DFT results

amorphous Ga2O3, H atom (of a hydroxyl; nearest O at 0.978 and 1.98 Å; its O has Ga at 1.83 Å (which has 4 O), Ga at 2.03 Å (6 O)) at interstitial H (charge -1; as a hydroxyl; nearest metals Ga at 2.3 Å, Ga at 2.5 Å, Ga at 2.7 Å, Ga at 2.8 Å and Ga at 3.0 Å) | HSE06 on r2SCAN geometries (remark: such values missed their lab check, which had only other elements; a learned potential made the glass; metals trap two of the electrons; includes a lasting rearrangement of the glass) | ²H quadrupole coupling constant C_Q: 0.252 MHz | EFG tensor asymmetry: 0.12
amorphous In-Ga-Zn oxide (In:Ga:Zn = 1:1:4), H atom (neighbours Zn at 1.67 Å (which has 3 O), Zn at 1.67 Å (3 O); nearest O at 2.64 and 2.73 Å) at an O vacancy holding two H (charge 0; as two H on metals; the missing O was bonded to 2 In and 2 Zn; nearest metals In at 2.0 Å, Zn at 2.1 Å, Zn at 2.2 Å, In at 2.9 Å and Ga at 3.1 Å) | r2SCAN (remark: such values missed their lab check, which had only other elements; a learned potential made the glass) | ²H quadrupole coupling constant C_Q: 0.071 MHz | EFG tensor asymmetry: 0.30